We ran r2SCAN on imiterite (Ag₂HgS₂) and found that its C46 is 3.0 GPa.
When CaBi₃S₆ (P2₁/m, #11) is calculated with r2SCAN+rVV10, the C46 is 6.2 GPa.
We ran r2SCAN on tetragonal SiS2 (I-42d) and found that its C11 is 59.2 GPa, its C12 is -2.4 GPa, its C13 is 29.2 GPa, its C33 is 55.1 GPa, its C44 is 36.3 GPa and its C66 is 17.4 GPa.
When magnesium antimonide (Mg₃Sb₂) (C2/m, #12) is calculated with r2SCAN+rVV10, the C11 is 57.7 GPa, the C12 is 27.6 GPa, the C13 is 23.8 GPa, the C22 is 90.5 GPa, the C23 is 30.3 GPa and the C33 is 75.8 GPa.
When La₅Si₂P₂ (Cmce, #64) is calculated with r2SCAN+rVV10, the C11 is 124 GPa, the C12 is 38.2 GPa, the C13 is 43.6 GPa, the C22 is 129 GPa, the C23 is 42.5 GPa and the C33 is 123 GPa.
We ran r2SCAN+U on Bi₁₁Co₂O₂₀ (P1, #1) and found that its C45 is -8.5 GPa, its C46 is -0.8 GPa and its C56 is 1.4 GPa.
When FePd₂F₈ (C2/m, #12) is calculated with r2SCAN+U, the C44 is 9.4 GPa, the C55 is 11.8 GPa, the C66 is 23.1 GPa, the C15 is -18.9 GPa, the C25 is -0.5 GPa and the C35 is -11.2 GPa.
We ran r2SCAN on AgBi₂TaO₆ (P2₁/c, #14) and found that its C11 is 186 GPa, its C12 is 50.1 GPa, its C13 is 80.4 GPa, its C22 is 70.5 GPa, its C23 is 54.3 GPa and its C33 is 149 GPa.
We ran r2SCAN on LaAg(SO₄)₂ (P1̄, #2) and found that its C44 is 26.7 GPa, its C55 is 21.1 GPa, its C66 is 23.9 GPa, its C14 is -1.6 GPa, its C15 is 5.3 GPa and its C16 is -1.1 GPa.
When La₂YScSb₄ (P2/m, #10) is calculated with r2SCAN+rVV10, the C46 is 19.3 GPa.
We ran r2SCAN on BaPt₂Al (Pmmn, #59) and found that its C11 is 134 GPa, its C12 is 41.0 GPa, its C13 is 42.0 GPa, its C22 is 118 GPa, its C23 is 50.8 GPa and its C33 is 94.0 GPa.
We ran r2SCAN on CsPO₂N₂H₄ (P4₃2₁2, #96) and found that its C11 is 37.9 GPa, its C12 is 20.0 GPa, its C13 is 12.0 GPa, its C33 is 39.4 GPa, its C44 is 10.4 GPa and its C66 is 19.1 GPa.
We ran r2SCAN on Fe₄Al₁₁ (P1̄, #2) and found that its C45 is 0.3 GPa, its C46 is -12.6 GPa and its C56 is 2.9 GPa.
When C17H14N2O (P-1) is calculated with r2SCAN+rVV10, the C44 is 5.3 GPa, the C55 is 5.6 GPa, the C66 is 5.5 GPa, the C14 is 0.4 GPa, the C15 is -4.9 GPa and the C16 is 2.7 GPa.
When NiRu₅ (Amm2, #38) is calculated with r2SCAN, the C11 is 626 GPa, the C12 is 184 GPa, the C13 is 178 GPa, the C22 is 555 GPa, the C23 is 205 GPa and the C33 is 553 GPa.
When TmPtAs (P63/mmc) is calculated with r2SCAN, the C11 is 236 GPa, the C12 is 161 GPa, the C13 is 69.1 GPa, the C33 is 153 GPa and the C44 is 49.3 GPa.